First-principles data

Calculations on Eu3VO5(OH)3 [P21/m] with r2SCAN meta-GGA yield a principal EFG component Vzz at the V site of 4.15 ×10²¹ V/m², a vanadium electric field gradient (EFG) asymmetry parameter of 0.27, a modulus of the vanadium nuclear quadrupole coupling e²Qq/h of 5.21 MHz and a maximum vanadium nuclear quadrupole resonance (NQR) frequency of 1.11 MHz.
Calculations on monoclinic ThCs₂Br₈ [C2/m, monoclinic] with r2SCAN + spin-orbit coupling yield a hole-band spin splitting of 0.00 meV, a VB spin-splitting coefficient α of 0.00 eV Å, a conduction-band spin splitting Δc of 0.00 meV and a conduction-band spin-splitting coefficient α of 0.00 eV Å.
With r2SCAN meta-GGA, we obtain for Zr3NiAl3Ge2 [P-62m] a mean Bader basin volume V_Bader of Zr of 15.2 Å3, a mean Bader basin volume V_Bader of Ni of 23.7 Å3, a mean Bader basin volume V_Bader of Al of 10.3 Å3 and a mean Bader basin volume V_Bader of Ge of 25.9 Å3.
Calculations on tetragonal Ni₄MgAs₂ [P4₂/mnm, tetragonal] with r2SCAN meta-GGA yield a mean Bader basin volume V_Bader of Mg of 6.0 Å3, a mean Bader basin volume V_Bader of Ni of 12.3 Å3 and a mean Bader basin volume V_Bader of As of 19.0 Å3.